formula; symmetry; system; method; remark; result
Sr₃CaS₄; P4/mmm, #123; -; r²SCAN; -; E_f -2.45 eV per atom
Ni4AgAl5; P4/mmm; -; PET-OMat-S (machine-learned potential); without LO-TO splitting; highest optical phonon frequency at Γ 356 cm-1
Tl₂GeSe₃; P1̄, #2; (001) biaxial strain, ε = -1.5%; PBEsol; -; electron band mass 0.27 m_0
Sr₂CdGeN; P2₁/m, #11; in the Sr₂ZnGeN lattice; r²SCAN; -; "DOS near E_F (about ±0.2 eV) 0.412 states/eV per atom; G_Hill 28.23 GPa; polycrystalline Young's modulus (Hill) 74.10 GPa; Poisson's ratio ν_H in the Hill approximation 0.312; v_L (polycrystal) 4.399 km s⁻¹; transverse acoustic velocity v_T in polycrystalline form 2.298 km s⁻¹"
Sc₆Zn₄CdSi; Cmmm, #65; -; PBEsol; -; atomic volume 18.3 Å^3/atom
NbNiPt; Pma2, #28; -; PBEsol; -; atomic volume 14.4 Å^3/atom
Pd₃C; P6₃22, #182; -; PBEsol; -; E_f 0.14 eV per atom
Sr2LaFe3O9; P-3m1; +1% biaxial strain in the (0001) plane; r²SCAN; -; "a-axis length 5.504 angstrom; cell length c 6.633 angstrom; density 5.972 g cm⁻³; average nearest-neighbor distance 2.090 angstrom; shortest Fe–X distance (X in the first shell) 1.930 angstrom; maximum first-shell bond length around iron 1.941 angstrom"
Cu₂HPTe₄; P1, #1; -; HSE06; doubtful; computed direct gap E_g,dir 0.450 eV
Ba₆Mn₂N₆O; R3̄, #148; -; PET-OMat-S (machine-learned potential); -; "elastic stiffness c44 23.03 GPa; Poisson's ratio ν_H in the Hill approximation 0.272; v_L (polycrystal) 3.985 km s⁻¹; transverse acoustic velocity v_T in polycrystalline form 2.231 km s⁻¹; Debye temperature Θ_D from the average sound velocity 265.4 K"
Ni₂Se₃; R3̄m, #166; -; LDA; -; DOS near E_F (about ±0.2 eV) 0.486 states/eV per atom
LuAuSSe; C2/m, #12; -; AM05; doubtful: it includes the strain energy of another functional's geometry; E_f -1.05 eV per atom
CaBi2ZrO6; R3; -; HSE06; -; computed direct gap E_g,dir 4.496 eV
TiCr₂Ag₉; P4/mmm, #123; in the TiCr₂Pt₉ lattice; PBEsol; -; "DOS near E_F (about ±0.4 eV) 0.592 states/eV per atom; spin polarisation near the Fermi level 7.28 %; G_Hill 52.09 GPa; polycrystalline Young's modulus (Hill) 144.9 GPa; elastic stiffness c11 253.8 GPa; elastic stiffness c12 201.4 GPa"
MgCuSTe; P4/mmm; at 4.5 GPa; r²SCAN; -; "a-axis length 3.677 angstrom; cell length c 5.561 angstrom; density 5.468 g cm⁻³; average nearest-neighbor distance 2.600 angstrom; shortest Mg–X distance (X in the first shell) 2.600 angstrom; maximum first-shell bond length around magnesium 2.780 angstrom"
MgAl₂GeO₆; R3, #146; -; SevenNet-l3i5 (machine-learned potential); -; "elastic stiffness c44 104.8 GPa; Poisson's ratio ν_H in the Hill approximation 0.255; v_L (polycrystal) 8.916 km s⁻¹; transverse acoustic velocity v_T in polycrystalline form 5.111 km s⁻¹; Debye temperature Θ_D from the average sound velocity 802.8 K"
Cu2BiMnSe4; I-42m; -; MACE-MPA-0 (machine-learned potential); -; E_f -0.28 eV per atom
MgScAl6; P4/mmm; +1% biaxial strain in the (001) plane, other dimensions held; WC; -; DOS near E_F (about ±0.2 eV) 0.429 states/eV per atom
thiocarbamide; Pmc2₁, #26; -; TASK; -; m_h* (harmonic average over directions) 1.879 m_0
vacancy-ordered double perovskite rubidium chloroplatinate; -; (001) biaxial strain, ε = +0.5%; HSE06; -; computed direct gap E_g,dir 3.277 eV
molybdenum triboride; R3̄m, #166; -; HSE06; -; computed energy band gap 0.00 eV
Li₂SiTe₃; Imm2, #44; -; PET-OMAD-S+D3(BJ) (machine-learned potential); -; atomic volume 27.0 Å^3/atom
CdAl₂GeO₆; P3̄m1, #164; -; r2SCAN+D3(BJ); -; "density 5.033 g cm⁻³; average nearest-neighbor distance 1.853 angstrom; a-axis length 3.011 angstrom; cell length c 14.08 angstrom; mean distance d_avg of the 6 nearest atoms from the Cd site 2.248 angstrom"
Na4HgP2; R-3m; -0.75% uniaxial strain along [0001]; PBEsol; doubtful; electron band mass 0.22 m_0